Calculated properties

r2SCAN+DMFT at 600 K with a fixed double counting, paramagnetic, with an assumed rate for phonons gives tetragonal Fe3GeMg2N8Si2 (P-4) (double counting: fixed, bands: r2scan, kelvin: 600) a ρ(T = 600 K) calculated within DMFT of 6860 micro-ohm cm. r²SCAN predicts that tetragonal B5H2Li3O10 (P4_12_12) has a total magnetic moment per atom of 0.0 μB/atom. Boltzmann equation in PET-MAD, on a structure that the potential relaxed and DFT didn't predicts that orthorhombic Ca2Sb2Zn (Cmc2_1) (temperature: 300) has a κC/(κP + κC) at 300 K (phonon BTE, ML potential) of 16.90 %, a relative contribution of four-phonon processes to the scattering of heat-carrying modes at 300 K, from the Boltzmann transport equation with a machine-learned potential of 16.1 %, a thermal-conductivity-weighted median phonon mean free path at 300 K from the BTE with a machine-learning interatomic potential of 7.1 nm, a 300 K lattice thermal conductivity (LTC) along a from the Peierls–Boltzmann equation using a machine-learned potential of 1.35 W m-1 K-1, a κL along b at 300 K (BTE, MLIP) of 0.71 W m-1 K-1 and a phonon thermal conductivity along the c axis at 300 K from the BTE with an ML potential of 1.02 W m-1 K-1. r2SCAN with the gap of HSE06, with independent particles gives tetragonal BaSrTi2O6 (BST50) (P4/mmm) a thin-film extinction coefficient (k) at λ = 532 nm of 0.00 and a real part of the film's complex refractive index at 532 nm of 2.39. strained cells' levels (r2SCAN, without spin-orbit coupling) predicts that monoclinic AuCuGa2Te4 (Pc) (temperature: 600, bands: hse06, carriers: holes, doping: 19) has a DP constant for holes of 2.4 eV. r²SCAN gives tetragonal CaDyTe2 (P4/mmm) a volume of 30 Å³/atom. HSE predicts that Cu2InAlSe4 (I-4) (temperature: 300) has a c-axis lattice thermal conductivity at 300 K from the Boltzmann transport equation with HSE06 of 5.13 W m-1 K-1. r2SCAN+rVV10 predicts that rhombohedral Ca2LaTe8Y5 (R-3m) has a G-modulus of 28 GPa and an elastic modulus (E) of 72 GPa. r2SCAN+D4 predicts that rhombohedral As2GeTe4 (R-3m) has an enthalpy of formation of 0.0 eV per atom. HSE predicts that orthorhombic Cu3H4Li (Pnma) has a computed minimum direct energy gap of 1.39 eV, a volumetric mass density of 4.75 g/cc and a ΔE vs. competing phases of 39 meV atom⁻¹. r2SCAN+U predicts that monoclinic FeGe2LaO7 (P2_1/c) has an enthalpy of formation of -2.4 eV per atom. r²SCAN predicts that a (221) slab of orthorhombic B4ErW (Cmmm) has a surface energy γ of 2.5 J/m². AMSET (on r2SCAN's bands) gives monoclinic AsGa2In2P3 (C2) (wavelength: 670, thickness: 2000, diameter: 20, bias: 3, gap: HSE06, bands: semilocal) an electron mobility (μe) in the PD of 2863.9 cm2/V·s and a μp in the photodiode of 239.2 cm2/V·s. optB86b-vdW predicts that Y2SbTe4 (Cmcm) has a volumetric mass density of 6.64 g/cc, a ΔE vs. competing phases of 20 meV atom⁻¹ and a DOS at the Fermi level of 0.22 per eV per atom. r²SCAN predicts that zinc blende ZnO (temperature: 300, grain: 20) has a maximum directional lattice thermal conductivity at 300 K from the Boltzmann transport equation with r2SCAN of 53.01 W m-1 K-1, an average lattice thermal conductivity κL at 300 K without isotope scattering (Boltzmann transport equation, r2SCAN) of 59.56 W m-1 K-1, a τ_4ph⁻¹/τ_tot⁻¹ for heat-carrying modes (r2SCAN-BTE, T = 300 K) of 13.8 %, a phonon MFP at 50% of cumulative κL at 300 K from the Boltzmann transport equation with r2SCAN of 123.1 nm, an a-axis lattice thermal conductivity at 300 K (r2SCAN, phonon BTE) of 53.01 W m-1 K-1 and a lattice thermal conductivity along the b axis at 300 K (BTE, r2SCAN) of 53.01 W m-1 K-1. Experiment gives ZnO (wurtzite, P63mc) a thermal conductivity of 60 W/(m K) (in the basal plane). r²SCAN predicts that monoclinic Al2O3 (alumina) (C2/m) has a volumetric mass density of 3.43 g/cc, a ΔE vs. competing phases of 77 meV atom⁻¹ and an atomisation energy per atom of 6.37 eV per atom. When Al2O3 (phase not stated) is measured, the cohesive energy is 6.428 eV per atom. When Al2O3 (α (corundum), R-3c) is measured, the density is 3.96 g/cm³ (ceramic, 99.9% pure). r²SCAN predicts that the (011) surface of CaCu2Ga (Pnma) has a work function φ of 2.3 eV. Boltzmann equation in PET-OMat, on a structure that the potential relaxed and DFT didn't gives CuCdAuSiTe4 (I-4) (temperature: 300) a κC/(κP + κC) at 300 K (phonon BTE, ML potential) of 22.72 %, a relative contribution of four-phonon processes to the scattering of heat-carrying modes at 300 K, from the Boltzmann transport equation with a machine-learned potential of 33.1 %, a thermal-conductivity-weighted median phonon mean free path at 300 K from the BTE with a machine-learning interatomic potential of 6.5 nm, a 300 K lattice thermal conductivity (LTC) along a from the Peierls–Boltzmann equation using a machine-learned potential of 0.50 W m-1 K-1, a κL along b at 300 K (BTE, MLIP) of 0.50 W m-1 K-1 and a phonon thermal conductivity along the c axis at 300 K from the BTE with an ML potential of 0.43 W m-1 K-1. r2SCAN+D4 gives trigonal H2Li4Te3 (P-3m1) an enthalpy of formation of -0.7 eV per atom. r2SCAN+rVV10 gives monoclinic Ag2GeMgTe4 (Pc) an a-axis lattice thermal conductivity at 300 K (r2SCAN, phonon BTE) of 0.69 W m-1 K-1, a lattice thermal conductivity along the b axis at 300 K (BTE, r2SCAN) of 0.57 W m-1 K-1, a lattice thermal conductivity κL in the c direction at 300 K from the phonon BTE with the r2SCAN functional of 0.68 W m-1 K-1, a phonon MFP at 50% of cumulative κL at 300 K from the Boltzmann transport equation with r2SCAN of 36.2 nm, an average lattice thermal conductivity κL at 300 K without isotope scattering (Boltzmann transport equation, r2SCAN) of 0.65 W m-1 K-1 and a τ_4ph⁻¹/τ_tot⁻¹ for heat-carrying modes (r2SCAN-BTE, T = 300 K) of 25.5 %. r²SCAN predicts that orthorhombic Li2Rh3Si5 (Ibam) has an enthalpy of formation of -0.6 eV per atom. r²SCAN gives a (111) slab of half-Heusler BiCoHf (F-43m) (non-spin-polarized) (remark: may be polar) a surface energy γ of 1.7 J/m². G0W0@r2SCAN gives monoclinic HfO4Th (P2_1/c) (start: r²SCAN, carriers: holes) a single-shot GW effective mass of holes in the lightest direction of 3.30 m₀, a mh* (G0W0, heaviest direction) of 10.54 m₀, an assured G0W0 hole DOS effective mass of 5.02 m₀, a G0W0 Fermi surface complexity factor for holes of 1.5 and an assured G₀W₀ valence-band complexity factor of 1.5. r²SCAN gives a (120) slab of orthorhombic MgSnN2 (magnesium tin nitride) (Pna2_1) a surface energy γ of 1.8 J/m². r²SCAN gives orthorhombic IrPS (Pca2_1) a volumetric mass density of 9.30 g/cc, a ΔE vs. competing phases of -212 meV atom⁻¹ and an atomisation energy per atom of 5.37 eV per atom. Measurements on IrPS (pyrite type) find a density of 9.4 g/cm³ (298 K, X-ray density). r²SCAN predicts that trigonal BaCd2Sb2 (P-3m1) has a G-modulus of 20 GPa and an elastic modulus (E) of 51 GPa. r2SCAN with the coupling to phonons gives tetragonal NO4Sc5 (I4/m) (spin-orbit: if heavy) a r2SCAN electronic specific heat coefficient γ, including any spin-orbit correction of 13.97 mJ/(mol K²). r2SCAN+rVV10 predicts that rhombohedral SSi2Zn (R3m) (temperature: 300) has a lattice thermal conductivity κL in the c direction at 300 K from the phonon BTE with the r2SCAN functional of 18.59 W m-1 K-1. Boltzmann equation in PET-MAD, on a structure that the potential relaxed and DFT didn't gives orthorhombic InKSb4 (Pnma) (temperature: 300) a direction-averaged lattice thermal conductivity at 300 K from the phonon BTE with a machine-learning interatomic potential of 1.08 W m-1 K-1, a κL along the highest-κL direction (BTE, MLIP, 300 K) of 2.19 W m-1 K-1, a MLIP-BTE phonon thermal conductivity at 300 K, minimised over all directions of 0.48 W m-1 K-1, a κL anisotropy (max/min) at 300 K from the phonon BTE with an ML potential of 4.58, a directionally averaged lattice thermal conductivity κL of the isotopically pure crystal at 300 K from the phonon BTE with an ML potential of 1.09 W m-1 K-1 and a MLIP-predicted mean relative line width of the phonon modes at 300 K from the Peierls-Boltzmann equation of 2.16 %. r²SCAN predicts that AlMoO4 (C2/m) has a volumetric mass density of 5.26 g/cc, a ΔE vs. competing phases of 1 meV atom⁻¹ and an atomisation energy per atom of 6.04 eV per atom. r2SCAN+rVV10 predicts that the (31-1) surface of MgAl3NOF12 (Cm) (remark: may be polar) has a surface energy γ of 0.8 J/m². HSE gives In2Se3 (P21) a computed E_gap of 1.2 eV. In experiments on In2Se3 (phase not stated), the band gap is 1.25 eV (298 K).